Calculated properties

A 2D slab of GeIn2Te4 [R-3m, #166] (1-layer-thick film) was studied in r²SCAN+rVV10, where its work function equals 5.33 eV.

Within DFT-PBE, the TaTiSi4 (010) surface [P2_1/m, #11] (d_slab = 7.2 Å) is found to have a work function of 4.33 eV.